DD-RSH-CAM gives bromine on a lattice site in diamond (C) a dNN(Br–C) at q = 0 of 1.82 Å, a displacement of Br from the lattice site in charge state 0 of 0.31 Å, a dNN(Br–C) at q = -1 of 1.82 Å and a displacement of Br from the lattice site in charge state -1 of 0.35 Å.